DFT results

Zr4CN3 (P-3m1), (10-10) surface, 13.8 Å film; PBEsol; surface formation energy 2.50 J/m^2
MoTi2C3(001) surface (Pnma), 9.1 Å thin film; PBEsol; E_vac − EF 4.24 eV